[r2SCAN+U] Nd2Mo2O7 (space group I4_1/a): T_C without 4f moments = 167 K, magnetic ordering temperature in the mean-field approximation with 4f moments omitted = 253 K, Weiss temperature neglecting the 4f magnetic moments = 253 K, spin-wave bandwidth = 93 meV, spin wave stiffness parameter D_sw = 153 meV Å², exchange constant A = 1.7 pJ/m
[r2SCAN+U] NdMn3V4O12 (space group R-3): T_C without 4f moments = 324 K, magnetic ordering temperature in the mean-field approximation with 4f moments omitted = 469 K, Weiss temperature neglecting the 4f magnetic moments = 353 K, spin-wave bandwidth = 217 meV, spin wave stiffness parameter D_sw = 125 meV Å², exchange constant A = 4.8 pJ/m